Computed values

- B2 YRh (Pm-3m): PET-OMAD-S (machine-learned potential) shear modulus (Hill average) 31.32 GPa, Young's modulus (Hill average) 85.85 GPa, elastic constant C11 142.4 GPa, elastic constant C12 94.39 GPa, elastic constant C44 37.41 GPa, Poisson's ratio (Hill average) 0.370
- Ti2CAs (R3m, rhombohedral): PET-MAD-S 1.6 (machine-learned potential) shear modulus (Hill average) 105.4 GPa, Young's modulus (Hill average) 258.5 GPa, elastic constant C11 265.2 GPa, elastic constant C12 84.04 GPa, elastic constant C13 112.1 GPa, elastic constant C33 274.8 GPa
- AlPtRhTi (I-4m2, tetragonal): PET-OMat-S (machine-learned potential) shear modulus (Hill average) 67.96 GPa, Young's modulus (Hill average) 181.8 GPa, elastic constant C11 232.8 GPa, elastic constant C12 179.3 GPa, elastic constant C13 142.8 GPa, elastic constant C33 287.8 GPa
- Al4Se3SCl4 (P1, triclinic): MACE-MPA-0+D3(BJ) (machine-learned potential) shear modulus (Hill average) 10.58 GPa, Young's modulus (Hill average) 26.83 GPa, highest zone-centre vibration of the computed cell 527.1 cm⁻¹, energy of mixing from AlSCl and AlSeCl in the C2/m structure 0.084 meV/atom, Poisson's ratio (Hill average) 0.268